When chalcopyrite ZnSiP2 is calculated with PBEsol, with HSE06's band energies, the weighted hole mobility μw,h is 130 cm2/V·s and the in-plane hole mobility (ab plane of a tetragonal, trigonal or hexagonal crystal) is 340 cm2/V·s.